Calculated properties

[PET-OMat-S (machine-learned potential)] W₂MoGeC₄ in #156, (112̄0) in-plane biaxial strain of +0.5% (remark: without LO-TO splitting): top zone-centre optical mode = 674 cm⁻¹
[DFT-PBEsol] IrCoNi₂Si₂ in #99, in the unit cell of IrPdNi₂Si₂ (remark: without LO-TO splitting): top zone-centre optical mode = 440 cm⁻¹